Simulation summary

crystal & symmetry & method & bulk modulus K [GPa] \\
\hline
WMoSi4 & Cmmm & PET-MAD-S 1.6 (machine-learned potential) & 197 \\